We ran LDA on BaSr2CaS4 [Cmmm, no. 65] (remark: doubtful: it includes the strain energy of another functional's geometry) and found that its mixing enthalpy with respect to Cmmm Sr3CaS4 and Cmmm Ba3CaS4 is -2.668 meV/atom.